HfO2 in Pca21, interstitial O, charge -1, spin 1/2, about C1 symmetry, nucleus: Hf with 8 O at 2.06 to 2.49 Å, 2.1 Å from the atom with the most spin | DFT-HSE06 (remark: this charge is never the stable one; the electron may be partly the host's own) | atomic spin population (Voronoi partitioning): -0.013 electrons | s-orbital spin population in the atom's PAW sphere: -0.001 electrons | p-projected spin magnetization within the atom's PAW sphere: -0.001 electrons | d-projected spin magnetization within the atom's PAW sphere: -0.013 electrons
ferroelectric o-phase (Pca21) Hf0.5Zr0.5O2 (111) layer between two grounded Ru (0001) contacts, 6 cation planes thick, ordered alloy, hcp Ru strained to fit the film, abrupt single-domain model, polarization counted from cubic fluorite, polarized from bottom to top, with one O vacancy in the outermost layer at the bottom interface, one per 45 Å², neutral cell | RPBE on r²SCAN+rVV10 geometries (remark: not checked against measurements) | formation energy of a vacancy with respect to O2 at 0 K, without correction: 3.14 eV
P42/nmc-phase ZrO2 whose cation sites are 3.12% Ca and whose O sites are 1.56% vacant, the vacancies compensating the dopant, +1% biaxial strain relative to the polar phase's (001) plane, lowest-energy orientation for this phase, one Zr31CaO63 SQS cell | r²SCAN+rVV10 (remark: not checked against measurements) | mean optical dielectric constant: 4.99
gaseous AlHBr, name: bromohydridoaluminium | B2GP-PLYP-D3(BJ)//ωB97X-D3(BJ) | IP_ad: 7.28 eV
MgCp2 adsorbed on bare Mo(110), molecular adsorption, coverage 0.89 nm⁻² | r²SCAN+rVV10 (remark: partly dissociated, with a bond stretched by over 18%) | surface deformation energy: 0.73 eV | ΔE_def of the adsorbate: 5.23 eV | interaction energy of the deformed adsorbate and surface: -8.74 eV | dispersion component of the adsorption energy from the nonlocal correlation functional: -1.02 eV
Si0.5Ge0.5(100)-(2×1) slab with every dimer atom bonded to a single F, etch step (*Si)SiF3 → *SiF + SiF2(g) (SiF2 leaving; once the site has reacted with 2 F2), initial bonded neighbors of one Si at the site: F 1.56 Å, F 1.59 Å, F 1.60 Å, Si 2.34 Å, 1.22 nm² slab cell | ωB97M-V//r²SCAN+rVV10 (remark: r2SCAN+rVV10 missed its lab check on desorption; one random arrangement of the alloy) | ΔE_rxn (to separated products): 2.32 eV
gaseous Al(vinyl)Cl2, name: dichloro(vinyl)aluminium | ωB97M-V//ωB97X-D3(BJ) | ΔE_relax (cation, neutral geometry → cation geometry): -0.86 eV
amorphous In-Zn oxide (In:Zn = 1:2), In atom (neighbours O at 2.10, 2.16, 2.16, 2.22, 2.30 and 2.56 Å; nearest metal Zn at 3.06 Å; 4.36 Å from the defect) at interstitial H (charge 0; as H on metal; nearest metals Zn at 1.7 Å, In at 2.4 Å, Zn at 2.8 Å, In at 2.9 Å and Zn at 3.1 Å) | DFT-r2SCAN (remark: a learned potential made the glass; the structure isn't a minimum in HSE06; this form is never the stable one in HSE06) | s-orbital spin population in the atom's PAW sphere: -0.002 electrons | p-projected spin density integrated over the atomic PAW sphere: 0.000 electrons | local d spin magnetization in the PAW sphere: 0.001 electrons
am-Ga2O3, O atom (neighbours Ga at 1.87 Å (which has 4 O), Ga at 1.91 Å (4 O), Ga at 1.94 Å (4 O); 2.06 Å from the defect) at an O vacancy (charge +2; the missing O was bonded to 3 Ga; nearest metals Ga at 1.9 Å, Ga at 2.0 Å, Ga at 2.1 Å, Ga at 2.7 Å and Ga at 2.9 Å) | LAK ΔSCF on r²SCAN geometries (remark: not checked against measurements; a learned potential made the glass; without the cell's charged background, about 0.2 eV higher per unit of positive charge) | O 1s XPS binding energy shift vs. the mean over O atoms in the defect-free film: 0.85 eV
silicon, Fe_i, charge 0, spin 1, about Td symmetry, nucleus: Si with 4 Si at 2.34 to 2.38 Å and 1 Fe at 2.40 Å, 2.4 Å from the atom with the most spin, mean of 4 alike | r²SCAN on HSE06 geometries (remark: the isotropic part lacks core polarization) | isotropic hyperfine constant a(²⁹Si): -3.41 MHz | anisotropic ²⁹Si hyperfine constant b (A∥ = a + 2b): 2.39 MHz
loss of one I atom from adsorbed ScI3 to the Al/Sc-terminated Al3Sc(111) surface, leaving ScI2* and I* | r²SCAN+rVV10//rev-vdW-DF2 (remark: the same calculation in rev-vdW-DF2 missed its lab check) | barrier height from the adsorbed reactant to the transition state: 0.75 eV | E_TS − E(gas-phase reactant): -2.96 eV
vacant N site near the interface of Si3N4 on both polar faces of Al0.25Ga0.75N, 1.2 Å into the amorphous Si3N4 from interface 1, the metal face, (0001), of Al0.25Ga0.75N against Si3N4, total charge +2, reaction: H in the N vacancy → the vacancy + H on a nearby anion | HISS + transition-state theory with a kT/h prefactor (remark: one path at one site in one model; a higher saddle may be missing; more than one step, with one saddle converged; not checked against measurements) | log10(k_forward [s⁻¹]), ZPE included, at 125 °C: -21.2 | log10(k_forward [s⁻¹]), ZPE included, at 400 °C: -7.1
amorphous mixed oxide of indium, gallium and zinc in the atomic proportions 1:1:2, O atom (neighbours Zn at 1.98 Å (which has 3 O), In at 2.08 Å (6 O), In at 2.16 Å (6 O); 3.37 Å from the defect) at an O vacancy (charge 0; the missing O was bonded to 1 In and 2 Zn; nearest metals In at 1.8 Å, Zn at 1.8 Å, Zn at 2.2 Å, Zn at 2.8 Å and In at 3.4 Å), broadened by 1 eV, energy scale aligned to the experimental peak of ZnO | r²SCAN with half a core hole (remark: not checked against measurements; a learned potential made the glass) | σ_peak (O K-edge absorption, 1st of 4 peaks): 1.00 Mb | O K-edge XAS peak cross-section (peak 2 of 4): 0.95 Mb | O K-edge absorption cross section at the 3rd of 4 peaks: 0.69 Mb | peak absorption cross section σ_peak at the oxygen K edge (4th peak out of 4): 0.48 Mb
the gas-phase reaction Pt(dmae)2 → Pt(dmae) + dmae, dmae: 2-dimethylaminoethoxo | CCSD(T)//PBE0-D3(BJ) (remark: not checked against measurements) | BDE at 298 K: 548.1 kJ mol⁻¹
underdense amorphous InGaZnO4 of density 4.75 g/cm³, O atom (bonded to 2 In and 1 Ga; 3.16 Å from the defect) at an O vacancy (charge +2; the missing O was bonded to 1 In, 1 Ga and 1 Zn; nearest metals Zn at 1.9 Å, In at 2.2 Å, Ga at 2.5 Å, Ga at 3.2 Å and Ga at 3.3 Å) | LAK on r²SCAN geometries (remark: such values missed their lab check; a learned potential made the glass) | ¹⁷O QCC (C_Q): 5.61 MHz
orthorhombic antipolar Hf0.5Zr0.5O2 (space group No. 61, Pbca) containing antimony on 6.25% of its cation sites and charge-balancing oxygen vacancies on 1.56% of its O sites, zero external stress, random alloy modelled by one Hf15Zr15Sb2O63 SQS | DFT-r2SCAN (remark: not checked against measurements) | theoretical bandgap (counting any defect levels): 2.53 eV
hydroxylated α-Al2O3(0001), with 15.3 bridging OH per nm², C atom (in C6H17HfN2O; bonded to 3 H and C; one of 2 alike) of the adsorbed product of the step O-Hf(NEtMe)3* + H2O → O-Hf(NEtMe)2(OH)* + HNEtMe (earlier: Hf(NEtMe)4 binds at O-H and loses NEtMe as HNEtMe), coverage 0.73 per nm² | HSE06 ΔSCF on r²SCAN+rVV10 geometries (remark: its lab check passed, but had no case like this; the product may have lower forms) | C 1s BE (vs. E_vac of the adsorbate-free surface, one-point calibration to experiment): 288.77 eV
the reaction HN(CH3)2* → N(CH3)2* + H* on Al/Co-terminated CoAl(110) | r²SCAN+rVV10//rev-vdW-DF2 (remark: not checked against measurements; the slab's lower magnetic state isn't used) | energy change of the surface reaction, each species adsorbed on its own: -0.40 eV
one adsorbed Ir atom at a B-type step (triangular microfacet) of Ir(111) with an alternating Ir–Ru step edge | transition-state theory on PBEsol (remark: the same calculation in r2SCAN+rVV10 missed its lab check on barriers; the added element's arrangement is assumed) | terrace hopping rate per path at 25 °C: 120000 s⁻¹ | terrace hopping rate per path at 100 °C: 3.6e+06 s⁻¹ | terrace hopping rate per path at 250 °C: 1.7e+08 s⁻¹ | terrace hopping rate per path at 400 °C: 1.4e+09 s⁻¹
diamond-cubic Ge in Fd-3m, Pt on Ge's site, net spin 1 μB at charge +1 and 0 μB at charge 0 | DD-r²SCAN (remark: the spin is unsure; such values missed their lab check) | relaxation energy in charge state +1, from the equilibrium geometry of charge state 0: 0.08 eV | Huang-Rhys parameter for charge state +1, from the relaxed geometry of charge state 0: 15 | accepting-mode phonon energy ħΩ for charge state +1, along the +1/0 configuration coordinate: 6 meV | relaxation energy in charge state 0, from the equilibrium geometry of charge state +1: 0.09 eV | Huang-Rhys parameter for charge state 0, from the relaxed geometry of charge state +1: 9.4 | accepting-mode phonon energy ħΩ for charge state 0, along the +1/0 configuration coordinate: 10 meV
dissociative attachment process e + IrI4 → I⁻ + IrI3 in the gas phase | ωB97M-V//ωB97X-D3(BJ) (remark: not checked against measurements; a ground state's spin is unsure) | thermochemical threshold at 0 K: -1.24 eV
reactant complex of the gas-phase oxidative addition Rh(C2H4)Cp + HCl → RhH(C2H4)CpCl, spin multiplicity 1 | ωB97X-D3(BJ) | Cl–H distance (bond broken in the reaction): 1.29 angstrom | Mayer bond order (MBO) of the Cl–H bond cleaved during the reaction: 0.94 | r(Rh–Cl) for the bond made in the reaction: 2.43 angstrom | bond order (Mayer) of the Rh–Cl bond formed on going from reactants to products: 0.39 | r(Rh–H) for the bond made in the reaction: 3.01 angstrom | bond order (Mayer) of the Rh–H bond formed on going from reactants to products: 0.00
bare Pt(111), one impact of a neutral 4 eV Xe atom, incident at 45° from the normal, on a line that passes 0.44 Å from Pt at the top and 1.89 Å from Pt at the top, slab at 0 K, depths below the host's highest atom, negative above it | r²SCAN molecular dynamics (remark: one trajectory, not a mean) | lattice kinetic energy of the slab at time 431.4 fs: 0.50 eV
interstitial hydrogen in amorphous indium gallium zinc oxide (In:Ga:Zn = 3:1:1), charge +1 (hydroxyl), O–In bond lengths 2.18, 2.23 and 2.32 Å, H to next O 1.75 Å | DFT-r2SCAN (remark: a learned potential made the glass; this method's wavenumbers just missed their lab check) | ν_O-H (harmonic): 3079 cm⁻¹ | O–H bond distance: 0.998 angstrom | Bader charge of H: 0.62 e
NiSi(010) (clean surface, Pnma indexing, b = shortest axis), surface Si atom (bonded to 4 Ni and Si, and to Br of the adsorbate; 0.1 Å above the adsorbate-free surface's top heavy atom) beside adsorbed atomic Br, at a coverage of 0.89/nm² | RPBE ΔSCF on r²SCAN+rVV10 geometries (remark: its lab check passed, but had no case like this; the thin slab distorts; the surface is metastable, as it has a lower form) | Si 2p3/2 core-level binding energy relative to E_F (calibrated against one experimental peak): 99.84 eV | Si 2p3/2 core-level shift with respect to the substrate line: 0.16 eV
Si(SiH3)(OH)2-H + CH3COOOH reaction (Si-H oxidation in water, cluster model of Si), stepwise oxidative pathway, 1 M etchant, 3 added explicit waters | LC-ωPBE-D3(BJ)/SMD//B3LYP-D4 (remark: this method missed its lab check) | ΔG_RC relative to isolated reactants (T = 25 °C): 15.0 kJ mol⁻¹ | ΔG‡(TS1) relative to separated reactants (Si–O formation + 3 H transfers, 25 °C): 71.1 kJ mol⁻¹ | Gibbs energy change from the separated reactants to the first intermediate (adduct) at 25 °C: 58.2 kJ mol⁻¹ | G(INT2, adduct) − G(separated reactants) at 25 °C: 41.2 kJ mol⁻¹ | Gibbs energy of the third transition state relative to the separated reactants (H-O forms, Si-H breaks, O-O breaks and 3 H transfers, 25 °C): 120.2 kJ/mol | free energy of the product complex with respect to the isolated reactants at 25 °C: -439.6 kJ mol⁻¹
wurtzite Al0.67Sc0.33N containing 16.7 at.% lanthanum relative to total cations, (0001) film, ε_xx = ε_yy = +3%, single SQS cell (Al24Sc16La8N48) | r²SCAN+rVV10 | average Bader charge of Al: 2.47 e | average Bader charge of Sc: 1.89 e | average Bader charge of La: 1.82 e | average Bader charge of N: -2.17 e
Mo(HCl)NCl4* dissociation to MoNCl4* + HCl* on β-Mo2N(001) (Mo/N termination) | harmonic transition-state theory on optB88-vdW//rev-vdW-DF2 (remark: the same calculation in rev-vdW-DF2 missed its lab check on barriers; only an estimate, as no saddle converged) | log10(k_1/s⁻¹), forward step, T = 200 °C: 10.5 | log10(k_1/s⁻¹), forward step, T = 300 °C: 10.9 | log10(k_1/s⁻¹), forward step, T = 400 °C: 11.3 | log₁₀(k_−1/s⁻¹), reverse step, per site with θ = 1 for each reacting adsorbate, T = 300 °C: 7.2
lead in Fm-3m, monocrystalline with (111) top facet, current flow along [10-1], zero surface specularity | r²SCAN + a Boltzmann size-effect model (remark: not checked against measurements; the phonons aren't converged; the lattice has imaginary phonons at 295 K in one or more functionals) | resistivity of a 5 nm wide square wire at 295 K: 35.4 μΩ·cm | resistivity of a 10 nm wide square wire at 295 K: 26.3 μΩ·cm | resistivity of a 20 nm wide square wire at 295 K: 21.9 μΩ·cm
TiCl4/Al(111), clean surface, molecular adsorption, coverage 0.91 nm⁻² | r²SCAN+rVV10 | work function shift upon adsorption: 0.83 eV
GaN in P63mc, recoiling Ga atom, wurtzite structure, bonded to 4 N, 192-atom cell at 0 K, kicked about 3° off the line of one of its bonds, away from that neighbour, 67° from pointing at a bonded neighbour, 72° from the c axis, on a line that passes 1.3 Å from the Ga atom 4.3 Å ahead, one trajectory after a recoil of 24.8 eV | r²SCAN molecular dynamics | primary knock-on atom (PKA) kinetic energy E_k at a simulation time of 5.37 fs: 23.60 eV | primary knock-on atom (PKA) kinetic energy E_k at a simulation time of 8.1 fs: 22.57 eV | primary knock-on atom (PKA) kinetic energy E_k at a simulation time of 12.28 fs: 20.80 eV | primary knock-on atom (PKA) kinetic energy E_k at a simulation time of 18.09 fs: 17.84 eV | primary knock-on atom (PKA) kinetic energy E_k at a simulation time of 25.94 fs: 13.20 eV | primary knock-on atom (PKA) kinetic energy E_k at a simulation time of 39.04 fs: 7.31 eV
aqueous [Bi(NH3)(H2O)7]³⁺, dodecahedral, singlet | B3LYP-D4/C-PCM with no outer waters | harmonic frequency of the highest-energy normal mode: 3830 cm⁻¹